First-principles data

Calculations on polar orthorhombic (Pca21) HfO<sub>2</sub> with Mg on 3.12% of the cation sites and compensating vacancies on 1.56% of the O sites ((111) thin film under -3% biaxial strain, one quasirandom Hf<sub>31</sub>MgO<sub>63</sub> supercell) with r²SCAN+rVV10 yield an effective CN of Mg of 5.5, a mean bond length around Mg of 2.066 Å, an effective CN of Hf of 6.7, a mean bond length around Hf of 2.107 Å, an effective CN of O of 3.4 and a mean bond length around O of 2.105 Å.
With r²SCAN+rVV10, we obtain for Mg-doped antipolar orthorhombic Pbca ZrO<sub>2</sub> with 3.12% Mg on the cation sites and 1.56% charge-compensating O vacancies on the O sites (lattice-matched to the polar phase's (001) plane under +1% biaxial strain, own minimum-energy orientation, cation disorder from a single Zr<sub>31</sub>MgO<sub>63</sub> SQS) an effective CN of Mg of 5.8, a mean bond length around Mg of 2.140 Å, an effective CN of Zr of 6.7, a mean bond length around Zr of 2.151 Å, an effective CN of O of 3.4 and a mean bond length around O of 2.149 Å.
With r²SCAN+rVV10, we obtain for P42/nmc tetragonal Hf<sub>0.5</sub>Zr<sub>0.5</sub>O<sub>2</sub>, Mg on 3.12% of cation sites, compensating O vacancies on 1.56% of O sites (lattice-matched to the polar phase's (111) plane under +3% biaxial strain, own minimum-energy orientation, cation disorder from a single Zr<sub>16</sub>Hf<sub>15</sub>MgO<sub>63</sub> SQS) (remark: the tetragonal cell is distorted, and is tetragonal only on average) an effective CN of Mg of 4.6, a mean bond length around Mg of 2.052 Å, an effective CN of Hf of 6.4, a mean bond length around Hf of 2.129 Å, an effective CN of Zr of 6.3 and a mean bond length around Zr of 2.144 Å.